Computed values

Crystal, Symmetry, Case, Functional, Remark, Result
MoSi2, I4/mmm, "free-standing 0.68 nm thick (110) film, 3 atomic layers, with 5.6 N atoms/nm² adsorbed in an ordered layer on the top face", DFT (r2SCAN), -, separation of atomic planes 1 and 2 from the top after relaxation 2.217 Å; separation of atomic planes 2 and 3 from the top after relaxation 2.232 Å
RuAl (ruthenium aluminide), Pm-3m, "self-supporting film (orientation (111), thickness 1.12 nm), ordered array of 6.5 nitrogen adatoms per nm² on the upper face of 13 atomic layers ending in aluminum on both sides", DFT (r2SCAN), the adsorbed layer is unstable against desorbing as molecules, separation of atomic planes 1 and 2 from the top after relaxation 0.921 Å; separation of atomic planes 2 and 3 from the top after relaxation 0.772 Å; separation of atomic planes 3 and 4 from the top after relaxation 0.812 Å
Ir (iridium), Fm-3m, "self-supporting film (orientation (111), thickness 1.33 nm), 6-layer slab", DFT (r2SCAN), -, separation of atomic planes 1 and 2 from the top after relaxation 2.175 Å; separation of atomic planes 2 and 3 from the top after relaxation 2.211 Å; separation of atomic planes 3 and 4 from the top after relaxation 2.242 Å
RhAl (rhodium aluminide), Pm-3m, "self-supporting film (orientation (110), thickness 0.63 nm), 3 atomic layers thick, top surface covered by an ordered hydrogen overlayer at 8 atoms nm⁻²", DFT (r2SCAN), -, separation of atomic planes 1 and 2 from the top after relaxation 2.112 Å; separation of atomic planes 2 and 3 from the top after relaxation 2.091 Å
CuAl2 (copper dialuminide), I4/mcm, "self-supporting film (orientation (110), thickness 0.57 nm), 5 atomic planes, both surfaces truncated at the Al plane 1.35 Å above the next Al plane, ordered array of 4.9 Cl adatoms per nm² on the upper surface", DFT (r2SCAN), -, separation of atomic planes 1 and 2 from the top after relaxation 1.398 Å; separation of atomic planes 2 and 3 from the top after relaxation 0.647 Å; separation of atomic planes 3 and 4 from the top after relaxation 0.990 Å
Ru (ruthenium metal), P63/mmc, "self-supporting film (orientation (0001), thickness 1.07 nm), 5-layer slab", DFT (r2SCAN), -, separation of atomic planes 1 and 2 from the top after relaxation 2.056 Å; separation of atomic planes 2 and 3 from the top after relaxation 2.144 Å; separation of atomic planes 3 and 4 from the top after relaxation 2.144 Å
Al3Sc, Pm-3m, "free-standing 0.71 nm thick (111) film, 3 atomic layers, with 3.5 F atoms/nm² adsorbed in an ordered layer on the top face", DFT (r2SCAN), -, separation of atomic planes 1 and 2 from the top after relaxation 2.385 Å; separation of atomic planes 2 and 3 from the top after relaxation 2.426 Å
Rh, Fm-3m, "free-standing 1.14 nm thick (100) film, 6 atomic layers, with 6.9 F atoms/nm² adsorbed in an ordered layer on the top face", DFT (r2SCAN), -, separation of atomic planes 1 and 2 from the top after relaxation 1.858 Å; separation of atomic planes 2 and 3 from the top after relaxation 1.894 Å; separation of atomic planes 3 and 4 from the top after relaxation 1.919 Å
W (tungsten), Im-3m, "self-supporting film (orientation (100), thickness 0.48 nm), 3-layer slab", DFT (r2SCAN), "magnetic here, unlike the bulk, perhaps spuriously", separation of atomic planes 1 and 2 from the top after relaxation 1.431 Å; separation of atomic planes 2 and 3 from the top after relaxation 1.431 Å
PtSi (platinum silicide), Pnma, "self-supporting film (orientation (001), thickness 0.6 nm), 8-atomic-layer slab, Si-terminated on both sides, unrelaxed spacing of 0.66 Å to the subsurface Pt layer", DFT (r2SCAN), -, separation of atomic planes 1 and 2 from the top after relaxation 0.931 Å; separation of atomic planes 2 and 3 from the top after relaxation 0.270 Å; separation of atomic planes 3 and 4 from the top after relaxation 0.598 Å
Cu (copper), Fm-3m, "self-supporting film (orientation (111), thickness 1.86 nm), 9-layer slab", DFT (r2SCAN), -, separation of atomic planes 1 and 2 from the top after relaxation 2.050 Å; separation of atomic planes 2 and 3 from the top after relaxation 2.061 Å; separation of atomic planes 3 and 4 from the top after relaxation 2.067 Å
NiSi, Pnma, "free-standing 0.84 nm thick (001) film, 12 atomic layers, both faces Si-terminated and cut 0.59 Å above the next Ni layer, with 5.9 F atoms/nm² adsorbed in an ordered layer on the top face", DFT (r2SCAN), -, separation of atomic planes 1 and 2 from the top after relaxation 0.644 Å; separation of atomic planes 2 and 3 from the top after relaxation 0.594 Å; separation of atomic planes 3 and 4 from the top after relaxation 0.460 Å
TiSi2, Fddd, "free-standing 1.7 nm thick (001) film, with a the shortest axis and c the longest, 8 atomic layers, with 5.1 F atoms/nm² adsorbed in an ordered layer on the top face", DFT (r2SCAN), -, separation of atomic planes 1 and 2 from the top after relaxation 2.159 Å; separation of atomic planes 2 and 3 from the top after relaxation 2.146 Å; separation of atomic planes 3 and 4 from the top after relaxation 2.128 Å
Pt (platinum), Fm-3m, "self-supporting film (orientation (111), thickness 4.07 nm), 18-layer slab", DFT (PBEsol), -, separation of atomic planes 1 and 2 from the top after relaxation 2.279 Å; separation of atomic planes 2 and 3 from the top after relaxation 2.252 Å; separation of atomic planes 3 and 4 from the top after relaxation 2.254 Å
TiSi, Pnma, "free-standing 0.65 nm thick (100) film, 8 atomic layers, both faces Ti-terminated and cut 0.86 Å above the next Si layer", DFT (r2SCAN), -, separation of atomic planes 1 and 2 from the top after relaxation 0.286 Å; separation of atomic planes 2 and 3 from the top after relaxation 0.806 Å; separation of atomic planes 3 and 4 from the top after relaxation 0.826 Å
Os, P63/mmc, "free-standing 3.09 nm thick (10-10) film, 26 atomic layers, both faces Os-terminated and cut 0.79 Å above the next layer", DFT (r2SCAN), "magnetic here, unlike the bulk, perhaps spuriously", separation of atomic planes 1 and 2 from the top after relaxation 0.661 Å; separation of atomic planes 2 and 3 from the top after relaxation 1.583 Å; separation of atomic planes 3 and 4 from the top after relaxation 0.780 Å